| Crystal | Space group | System | Theory | Remark | Result |
|---|---|---|---|---|---|
| DyPt3Si2 | Imma | (121) surface | r2SCAN meta-GGA | - | vacuum work function 4.4 eV |
| VMnCuO4 | No. 63 | (010) face | r2SCAN+U+rVV10 | - | surface energy 0.8 J/m2 |
| CrZr5Sb2 | No. 140 | (100) face | RPBE | on (100), with the saddle 1.29 eV below the gas | DFT-RPBE N2 dissociation barrier starting from the gas-phase molecule 0.00 eV |
| NbCuO3 | No. 12 | - | a fit to the RPA's screening (on r2SCAN's bands) | - | inverse screening radius 1.31 Å⁻¹ |